HSE06 run on BaTiO3 (barium titanium oxide) (No. 36) finished: computed minimum vertical gap between the valence and conduction bands = 4.15 eV [observed: BaTiO3 (tetragonal, P4mm): smallest direct gap = 3.05 eV (single crystal, 298 K, from k^2 extrapolation, optical absorption edge)]